Calculated properties

MoO3 in P6/mmm was studied in DFT (PBEsol), where its density of states within about 0.2 eV of the Fermi level equals 0.169 states/eV per atom and its mean Fermi velocity equals 6.288 10⁵ m/s.

Ti3Pt4 in I4/mmm was studied in r2SCAN meta-GGA, where its density of states within about 0.2 eV of the Fermi level equals 0.679 states/eV per atom, its shear modulus (Hill average) equals 67.55 GPa, its Young's modulus (Hill average) equals 181.2 GPa, its elastic constant C11 equals 231.1 GPa, its elastic constant C12 equals 180.6 GPa and its elastic constant C13 equals 144.9 GPa.

IrCo3 in Imm2 (+0.8% biaxial strain in the (001) plane) was studied in r2SCAN meta-GGA, where its density of states within about 0.2 eV of the Fermi level equals 0.844 states/eV per atom, its mean Fermi velocity equals 3.307 10⁵ m/s, its spin polarisation near the Fermi level equals -41.20 % and its largest spin moment on one atom equals 1.881 μB.

Within HSE06 hybrid DFT, In3N2As in I-4m2 is found to have a density of states within about 0.2 eV of the Fermi level of 0.109 states/eV per atom.